Q: What does r²SCAN give for double perovskite NaNd2IrO6 (evaluated at temperature T = 600 K)?
A: The percentage ratio of third-order to harmonic forces under classical thermal sampling is 24, the 100 × τ_4ph⁻¹/τ_total⁻¹ for heat-carrying modes is 10 and the percentage of κ_lat carried by phonon coherences is 27.

Task: estimate the r2SCAN+rVV10 and r2SCAN result for AgInGa4Te8 (C2) (remark: signs depend on the cell's orientation).
Answer: piezoelectric strain tensor component d14 0.3 pC/N, piezoelectric strain tensor component d16 2.0 pC/N, piezoelectric strain tensor component d21 2.5 pC/N, piezoelectric strain tensor component d22 -1.1 pC/N, piezoelectric strain tensor component d23 -1.5 pC/N and piezoelectric strain tensor component d25 1.0 pC/N

Task: estimate the r2SCAN with spin–orbit coupling result for p-type carriers in zinc-blende InAs (F-43m) (remark: The undoped crystal's own electrons and holes change the coefficient by 10 μV/K or more up to 10¹⁹ per cm³ at 300 K, up to 10¹⁹ at 600 K and up to 10²⁰ at 900 K, and the second set's often at heavier doping and lower temperature too. Those values, of which some even have their sign reversed, hang on the gap, and on giving electrons and holes the same relaxation time. r2SCAN usually makes a gap too narrow. HSE06 gives these bands a gap of 0.32 eV).
Answer: Seebeck coefficient α for a doping density of 1e+18/cm³ at 900 K -58 μV/K, Seebeck coefficient α for a doping density of 1e+19/cm³ at 900 K 93 μV/K, Seebeck coefficient α for a doping density of 1e+20/cm³ at 900 K 236 μV/K and Seebeck coefficient α for a doping density of 1e+21/cm³ at 900 K 111 μV/K

Task: estimate the HSE06 with spin–orbit coupling result for electron carriers in Ga7BN8 (Cm).
Answer: Seebeck coefficient α for a doping density of 1e+18/cm³ at 600 K -406 μV/K, Seebeck coefficient α for a doping density of 1e+19/cm³ at 600 K -216 μV/K and Seebeck coefficient α for a doping density of 1e+20/cm³ at 600 K -72 μV/K